Simulation summary

- underdense amorphous InGaZnO₄ of density 5.24 g/cm³, O atom (bonded to 2 In and 1 Zn; 3.59 Å from the defect) at an O vacancy holding one H (charge -1; as H on metal; the missing O was bonded to 2 In and 2 Zn; nearest metals In at 1.7 Å, Zn at 1.8 Å, In at 2.1 Å, Zn at 2.3 Å and Ga at 3.4 Å): LAK on r²SCAN geometries (remark: such values missed their lab check; a learned potential made the glass; it may ionize in a larger cell; metals trap two of the electrons, and in HSE06 such forms are almost never as stable as charge +1) ¹⁷O QCC (C_Q) 4.30 MHz